DFT results

- C3 Ge2 Si5 (space group Cm): GFN1-xTB (tight binding) (remark: doubtful: this method may have relaxed the cell to another structure than the given one) atomic volume 15.3 Å^3/atom
- In4 S1 Se3 (space group Cm), -3% biaxial strain parallel to (100): PET-MAD-S 1.6+D3(BJ) (machine-learned potential) atomic volume 27.3 Å^3/atom
- B1 Li1 Te2 (space group P3m1): SevenNet-l3i5 (machine-learned potential) atomic volume 23.0 Å^3/atom
- Hg1 Mg2 Se1 Te2 (space group P3m1), -1.2% biaxial strain parallel to (0001): PET-OMAD-S+D3(BJ) (machine-learned potential) atomic volume 29.8 Å^3/atom